tetragonal niobium phosphide (space group I4$_1$md), 2p3/2 core orbital of phosphorus
functional: DFT-HSE06
remark: The crystal has few states at the Fermi level, so the lifted electron may raise that level in the supercell, and the energy with it. In r2SCAN such crystals' lines lay up to 0.8 eV above those with the electron taken out
binding energy relative to the Fermi level: 128.54 eV

monoclinic LiPr$_2$(CN$_2$)$_2$F$_3$ (space group C2/c)
functional: DFT-r2SCAN
lattice vibrational free energy at 50 K: 84 meV atom⁻¹
lattice vibrational free energy at 100 K: 82 meV atom⁻¹
lattice vibrational free energy at 200 K: 73 meV atom⁻¹
lattice vibrational free energy at 298 K: 56 meV atom⁻¹
lattice vibrational free energy at 600 K: -31 meV atom⁻¹
lattice vibrational free energy at 1000 K: -199 meV atom⁻¹

Ca3Zn2P4 (space group C2/m)
functional: DFT-r2SCAN
per-axis rms displacement of Ca atoms from equilibrium at 298 K: 0.096 angstrom
per-axis rms displacement of Zn atoms from equilibrium at 298 K: 0.095 angstrom
per-axis rms displacement of P atoms from equilibrium at 298 K: 0.089 angstrom

monoclinic C$_6$H$_6$N$_4$S$_2$ (space group P2$_1$/c)
functional: r2SCAN+rVV10
root mean square displacement (RMSD) of N along the crystallographic a axis at 298 K: 0.157 angstrom
root-mean-square displacement of nitrogen atoms along b at 298 K: 0.153 angstrom
rms displacement of N along c at 298 K: 0.161 angstrom
root mean square displacement (RMSD) of S along the crystallographic a axis at 298 K: 0.165 angstrom
root-mean-square displacement of sulfur atoms along b at 298 K: 0.184 angstrom
rms displacement of S along c at 298 K: 0.121 angstrom

Cu2BeSnSe4 (space group I-4)
functional: DFT-r2SCAN
lattice vibrational free energy at 50 K: 33 meV atom⁻¹
lattice vibrational free energy at 100 K: 28 meV atom⁻¹
lattice vibrational free energy at 200 K: 8 meV atom⁻¹
lattice vibrational free energy at 298 K: -23 meV atom⁻¹
lattice vibrational free energy at 600 K: -160 meV atom⁻¹
lattice vibrational free energy at 1000 K: -401 meV atom⁻¹

rhombohedral CaMgP$_2$Se$_6$ (space group R3), hole carriers
functional: HSE06+SOC
thermopower at 600 K for a doping level of 1e+18 cm⁻³: 736 μV K⁻¹
thermopower at 600 K for a doping level of 1e+19 cm⁻³: 537 μV K⁻¹
thermopower at 600 K for a doping level of 1e+20 cm⁻³: 340 μV K⁻¹
thermopower at 600 K for a doping level of 1e+21 cm⁻³: 150 μV K⁻¹

tetragonal CuAlGeTe$_4$ (space group I$\bar{4}$)
functional: r2SCAN+rVV10 and r2SCAN
elastic modulus c$_{16}$: 0.0 GPa

orthorhombic titanium oxyfluoride (space group C222$_1$)
functional: r2SCAN+rVV10
specific heat at constant volume at 298 K: 0.760 J g⁻¹ K⁻¹